According to r2SCAN-D4/SMD//B3LYP-D4, Si-O scission by OH⁻(aq) in SiF3-OAl(OH)2(H2O) (Al silicate cluster) (associative attack at 1 molar etchant, with 3 more water molecules included explicitly) (remark: this method missed its lab check; no saddle was found, so a constrained structure stands in for it; includes the metal's uptake of water; the metal may hold too few waters; forms with a further bridge, which can be much lower, were left out) has a Gibbs energy of the fourth transition state relative to the separated reactants (Si-O breaks, 25 °C) of -44.3 kJ/mol. According to LC-ωPBE-D3(BJ)/SMD//B3LYP-D4, the aqueous cleavage of the Si-N bond of SiF3-NHCH3 (a cluster model of SiCN) by water (helped by H3PO4) (3 further explicit waters, etchant at 1 mol/L, associative path) (remark: this method missed its lab check) has a Gibbs energy of the fourth transition state relative to the separated reactants (Si-O breaks and H transfer, 25 °C) of -16.9 kJ/mol, a Gibbs energy of the fourth intermediate relative to the separated reactants (adduct, 25 °C) of -54.9 kJ/mol, a Gibbs energy of the fifth transition state relative to the separated reactants (Si-N breaks, 25 °C) of -1.4 kJ/mol and a Gibbs energy of the product complex relative to the separated reactants (25 °C) of -75.2 kJ/mol. At the ωB97M-V/C-PCM//B3LYP-D4 level, HF2⁻ attack on a Ge(OH)F2-OGe(OH)3 cluster representing GeO2 with Ge–O bond rupture in aqueous medium (associative attack at 1 molar etchant, with 3 more water molecules included explicitly) (remark: this method missed its lab check) shows a Gibbs energy of the fourth transition state relative to the separated reactants (Ge-F forms and H transfer, 25 °C) of -19.5 kJ/mol, a Gibbs energy of the fourth intermediate relative to the separated reactants (adduct, 25 °C) of -59.4 kJ/mol, a Gibbs energy of the fifth transition state relative to the separated reactants (H transfer, 25 °C) of -42.4 kJ/mol, a Gibbs energy of the fifth intermediate relative to the separated reactants (adduct, 25 °C) of -58.7 kJ/mol and a Gibbs energy of the sixth transition state relative to the separated reactants (Ge-O breaks, 25 °C) of -37.7 kJ/mol. At the ωB97M-V/C-PCM//B3LYP-D4 level, the scission by HF(aq) with H3PO4(aq) of the Si–N bond in the Si(NH2)2(OH)-NH2 cluster model of SiN_x (associative reaction path, 1 M etchant as a preformed complex, 3 added explicit waters) (remark: this method missed its lab check) shows a Gibbs energy of the fourth transition state relative to the separated reactants (Si-O forms, 25 °C) of -31.7 kJ/mol, a Gibbs energy of the fifth intermediate relative to the separated reactants (adduct, 25 °C) of -75.2 kJ/mol, a Gibbs energy of the sixth intermediate relative to the separated reactants (adduct, 25 °C) of -132.4 kJ/mol, a Gibbs energy of the sixth transition state relative to the separated reactants (Si-N breaks, 25 °C) of -101.2 kJ/mol and a Gibbs energy of the product complex relative to the separated reactants (25 °C) of -135.4 kJ/mol. At the LC-ωPBE-D3(BJ)/SMD//B3LYP-D4 level, the aqueous cleavage of the Si-N bond of Si(OSiH3)2(NH2)-NHSiH3 (a cluster model of silicon oxynitride) by H2F3⁻ (3 further explicit waters, etchant at 1 mol/L, associative path) (remark: this method missed its lab check) shows a Gibbs energy of the fourth transition state relative to the separated reactants (Si-N breaks, 25 °C) of -27.7 kJ/mol and a Gibbs energy of the product complex relative to the separated reactants (25 °C) of -89.8 kJ/mol.